First-principles data

Formula & Symmetry & System & Method & Remark & Result \\
\hline
VTaAg$_6$S$_8$ & P$\bar{4}$m2 & hole transport & HSE06 with spin–orbit coupling & - & Seebeck coefficient at 300 K (doping 1e+18 per cm³) 552 μV/K; Seebeck coefficient at 300 K (doping 1e+19 per cm³) 360 μV/K; Seebeck coefficient at 300 K (doping 1e+20 per cm³) 198 μV/K; Seebeck coefficient at 300 K (doping 1e+21 per cm³) 74 μV/K \\
InZr$_2$C MAX phase & P6$_3$/mmc & hole transport & r2SCAN with spin–orbit coupling & The undoped crystal's own electrons and holes change the coefficient by 10 μV/K or more up to 10²¹ per cm³ at 300 K, up to 10²¹ at 600 K and up to 10²¹ at 900 K, and the second set's often at heavier doping and lower temperature too. Those values hang on the overlap, and on giving electrons and holes the same relaxation time. r2SCAN can close a real gap. HSE06 gives these bands no gap & Seebeck coefficient at 300 K (doping 1e+18 per cm³) 3 μV/K; Seebeck coefficient at 300 K (doping 1e+19 per cm³) 3 μV/K; Seebeck coefficient at 300 K (doping 1e+20 per cm³) 3 μV/K; Seebeck coefficient at 300 K (doping 1e+21 per cm³) 5 μV/K \\
Sr3AlO4F & I4/mcm & electrons & r2SCAN with spin–orbit coupling & - & Seebeck coefficient at 300 K (doping 1e+18 per cm³) -383 μV/K; Seebeck coefficient at 300 K (doping 1e+19 per cm³) -194 μV/K; Seebeck coefficient at 300 K (doping 1e+20 per cm³) -59 μV/K \\
rock-salt strontium sulfide & - & mobile electrons & HSE06 with spin–orbit coupling & - & Seebeck coefficient at 300 K (doping 1e+18 per cm³) -494 μV/K; Seebeck coefficient at 300 K (doping 1e+19 per cm³) -298 μV/K; Seebeck coefficient at 300 K (doping 1e+20 per cm³) -123 μV/K; Seebeck coefficient at 300 K (doping 1e+21 per cm³) -31 μV/K \\
NbO$_2$I & Pnma & hole transport & HSE06 with spin–orbit coupling & - & Seebeck coefficient at 300 K (doping 1e+18 per cm³) 590 μV/K; Seebeck coefficient at 300 K (doping 1e+19 per cm³) 393 μV/K; Seebeck coefficient at 300 K (doping 1e+20 per cm³) 206 μV/K; Seebeck coefficient at 300 K (doping 1e+21 per cm³) 63 μV/K \\
PbHgNa$_2$ & F$\bar{4}$3m & hole transport & HSE06 with spin–orbit coupling & - & Seebeck coefficient at 300 K (doping 1e+18 per cm³) -23 μV/K; Seebeck coefficient at 300 K (doping 1e+19 per cm³) -23 μV/K; Seebeck coefficient at 300 K (doping 1e+20 per cm³) -21 μV/K; Seebeck coefficient at 300 K (doping 1e+21 per cm³) 13 μV/K \\
Ga$_2$SrSb$_2$O$_7$ & R32 & mobile electrons & r2SCAN with spin–orbit coupling & - & Seebeck coefficient at 300 K (doping 1e+18 per cm³) -612 μV/K; Seebeck coefficient at 300 K (doping 1e+19 per cm³) -414 μV/K; Seebeck coefficient at 300 K (doping 1e+20 per cm³) -216 μV/K; Seebeck coefficient at 300 K (doping 1e+21 per cm³) -47 μV/K \\
silver fluoride & P6$_3$/mmc & hole transport & HSE06 with spin–orbit coupling & - & Seebeck coefficient at 300 K (doping 1e+18 per cm³) 755 μV/K; Seebeck coefficient at 300 K (doping 1e+19 per cm³) 557 μV/K; Seebeck coefficient at 300 K (doping 1e+20 per cm³) 361 μV/K; Seebeck coefficient at 300 K (doping 1e+21 per cm³) 176 μV/K \\